Within GGA-PBEsol, Zn4ZrP2Bi2 (P4/mmm) is found to have a density of 6.993 g/cm³, a mean distance to the nearest neighbour of 2.522 Å, a lattice constant a of 4.062 Å, a lattice constant c of 11.98 Å and a mean distance from the Bi site to its first shell of neighbours of 2.907 Å.

Ca2TiPbO6 (Amm2) was studied in GGA-PBE, where its electron effective mass equals 0.55 m_e.